When Mo₃S₃Br (R3̄, no. 148) is calculated with r2SCAN meta-GGA, the bulk modulus is 42 GPa.

When ReVMgO₇ (P2₁, no. 4) is calculated with r2SCAN meta-GGA, the bulk modulus is 18 GPa.